First-principles data

At the MACE-MPA-0 (machine-learned potential) level, La₂AsTe [P4/mmm] shows a volume of 31.8 Å³/atom.

According to PBEsol, La₄CuZn [P4/mmm] has a volume of 26.6 Å³/atom.

At the HISS level, AuAlS₂ [C2/m] shows a volume of 19.2 Å³/atom.

According to PET-OMAD-S (machine-learned potential), Ga₂NP [Pmc2₁] has a volume of 15.3 Å³/atom.